compound & case & theory & remark & defect formation energy at charge +1, measured from the H-passivated configuration of the site [eV] & defect formation energy at charge 0, measured from the H-passivated configuration of the site [eV] & defect formation energy at charge -1, measured from the H-passivated configuration of the site [eV] \\
\hline
C_3≡C• dangling bond near the interface of SiO$_{2}$ on diamond(111) & 0.9 Å into the diamond from interface 1, Fermi level at the VBM of diamond, against H2 molecules & r2SCAN meta-GGA & one site in one model; not checked against measurements & 2.50 & 2.11 & 4.79 \\